First-principles data

Q: What does PET-OMat-S (machine-learned potential) give for TaW2 (space group Cmme)?
A: The heat of formation is -0.03 eV/atom.

Task: estimate the HISS+SOC result for TaTi2 (space group Cmmm).
Answer: calculated band-gap energy 0.00 eV

Task: estimate the DFT (r2SCAN) result for hexagonal CdMgSSe (space group #186).
Answer: effective mass of electrons 0.18 m₀

Q: What does HSEsol give for orthorhombic Ga2In3Rh (space group #71) (remark: without LO-TO splitting)?
A: The highest-frequency Γ mode without LO–TO splitting is 209 cm^-1.

Task: estimate the rVV10 result for orthorhombic BrCl3Zn2 (space group #25).
Answer: modulus of rigidity (Hill average) 10.15 GPa, Young's modulus (Voigt–Reuss–Hill average) 26.34 GPa and Voigt-Reuss-Hill Poisson ratio ν_VRH 0.297

Task: estimate the DFT (r2SCAN) result for cubic Cu2SnZr (space group #225).
Answer: lowest zone-center optical phonon frequency (negative if imaginary) 123.7 cm^-1

Q: What does DFT (r2SCAN) give for delafossite CuAlO2 (space group R-3m) (-0.8% uniaxial strain along [11-20])?
A: The strain averaged over the two transverse directions is 0.136 %.

Task: estimate the DFT-PBEsol result for rhombohedral Mg5SSe4 (space group #160).
Answer: elastic tensor component C13 33.72 GPa, elastic tensor component C33 80.89 GPa, elastic tensor component C44 13.23 GPa, Voigt-Reuss-Hill Poisson ratio ν_VRH 0.357, longitudinal wave velocity of the polycrystalline aggregate 4.775 km s⁻¹ and transverse elastic wave velocity in the polycrystal 2.249 km s⁻¹

Q: What does GW (G0W0@r2SCAN) give for tetragonal HgKLiSe2 (space group #119)?
A: The calculated band-gap energy is 1.65 eV.

Task: estimate the rev-vdW-DF2 result for triclinic MgPSb3Si2Zn (space group #1) (remark: doubtful: it includes the strain energy of another functional's geometry).
Answer: E_mix (ref. MgZnSi2P4 and MgZnSi2Sb4, both I-4) 26.52 meV/atom

Task: estimate the DFT (r2SCAN) result for tetragonal Cu2HfIr (space group #123).
Answer: room-temperature resistivity 25.4 micro-ohm cm

Task: estimate the WC result for Cs2Ge2TeSeS4 (space group P1) (remark: doubtful).
Answer: hole effective mass (harmonic mean over directions) 3.160 m₀

Q: What does DFT (r2SCAN) give for tetragonal As2CaOs2 (space group #139)?
A: The heat of formation is -0.37 eV/atom.

Task: estimate the MVS result for tetragonal F4LuS4Sc3 (space group #107).
Answer: calculated band-gap energy 1.28 eV

Q: What does MACE-MPA-0 (machine-learned potential) give for tetragonal La2Mn2O3Te2 (space group #139) ((100)-plane biaxial strain: -0.8%) (remark: without LO-TO splitting)?
A: The highest-frequency Γ mode without LO–TO splitting is 462 cm^-1.

Q: What does hybrid DFT (HSE06) give for cubic AgCdZr6 (space group #200)?
A: The DOS within ~0.2 eV of EF is 0.819 states/eV per atom.